Crystal & Symmetry & Case & Theory & Quadrupolar coupling constant CQ of ¹¹⁵In [MHz] & Spin-up minus spin-down electron count in the atom's Voronoi cell [electrons] \\
\hline
IGZO & No. 10 & interstitial nitrogen, Ga and Zn ordered in rows, charge +2, spin 1/2, about Cs symmetry, nucleus: In with 6 O at 2.09 to 2.43 Å and 1 N at 2.20 Å, 2.2 Å from the atom with the most spin & PBEsol on HSE06 geometries & -145 & -0.001 \\